{"compound": "diamond cubic Si", "system": "substitutional Sr impurity, charge state +1, 1 unpaired electron, off-center Sr", "method": "r²SCAN", "remark": "rough, as its spin state depends on the k-points; rough, as an atom is too loosely held to be harmonic", "k_stretch(Sr–Si) for the 2 nearest Si neighbouring Sr or its starting site [eV/Å²]": 4.2, "longitudinal spring constant between strontium and its 3rd through 4th nearest silicon atoms among the neighbors of its relaxed and initial positions [eV/Å²]": 2.9}